{"formula": "Sn-doped 4H-SiC (P6₃mc, 1.3×10²¹ cm⁻³, 2.78% of C sites substituted)", "case": "charge-neutral periodic doping, hexagonal site bonded to 4 silicon atoms, cell fixed to the undoped r2SCAN lattice, dopant site symmetry 3m, no spin-orbit interaction", "xc": "TASK on r2SCAN geometries", "remark": "not checked against measurements; another form is close in energy, and other methods may prefer it; the valence band edge is ill-defined", "theoretical mean energy of the third-lowest impurity band in the gap (above the valence band edge) [eV]": 1.16, "theoretical bottom of the third-lowest impurity band in the gap (above the valence band edge) [eV]": 0.780, "theoretical top of the third-lowest impurity band in the gap (above the valence band edge) [eV]": 1.47, "filling of the third-lowest impurity band in the gap [%]": 100, "share on Sn of the third-lowest impurity band in the gap [%]": 34, "share on Sn's neighbors of the third-lowest impurity band in the gap [%]": 20}